Task: estimate the DFT-PBEsol result for hafnium substituting for aluminum in α-Al2O3 (charge -1).
Answer: on-site spring constant k_min of hafnium in the most compliant direction 26.8 eV/Å², intermediate principal on-site spring constant k_mid of hafnium 33.8 eV/Å² and on-site IFC of Hf (stiffest axis) 33.8 eV/Å²